Simulation summary

- Ca4BiTe2I [I4/mmm], neutral I on the Ca site (next to 2 Bi, 2 I and 2 Te), periodic cell with 32 atoms: HSE06 hybrid DFT calculated width of the largest electronic gap close to EF 1.491 eV, calculated energy of the lowest unoccupied state relative to the highest occupied state 0.000 eV, total spin moment per cell 1 μ_B, largest on-site spin moment 0.254 μ_B
- Ca2IrRh3 [R-3m], neutral Ir vacancy, 24-atom cell: HSE06 hybrid DFT (remark: doubtful: the average over energy may be far from the value at the Fermi level itself, and can even change the other way) DOS within ~0.4 eV of EF 0.482 states/eV per atom
- Cs3ReO4 [I-42m], (100) surface, 10.1-Å-thick slab: HSE06 hybrid DFT E_vac − E_VBM 3.57 eV
- Al6P3AsSb2 [Pm], neutral Sb vacancy (site 2 of 2), 24-atom cell: r2SCAN meta-GGA calculated width of the largest electronic gap close to EF 0.380 eV, calculated energy of the lowest unoccupied state relative to the highest occupied state 0.380 eV
- PdNi5 [P-6m2], (11-20) surface, 6.3 Å film: r2SCAN meta-GGA DOS within ~0.2 eV of EF 0.855 states/eV per atom, spin polarization near the Fermi level -65.95 %, largest on-site spin moment 0.967 μ_B
- In4P3As [P3m1], neutral P on the As site, 32-atom simulation cell, with respect to the elemental phases: PET-MAD-S 1.6 (machine-learned potential) E_form -0.03 eV
- Cs2NbClI5 [I4mm], neutral I vacancy defect (site 1 of 2), 36-atom simulation cell, with respect to the elemental phases: DFT-LDA (remark: doubtful: it includes the strain energy of another functional's geometry) E_form 2.12 eV
- purple gold (AuAl2), Ag-on-Al substitution, site fraction 1/32: r2SCAN meta-GGA (remark: doubtful) ΔE_sub 1.16 eV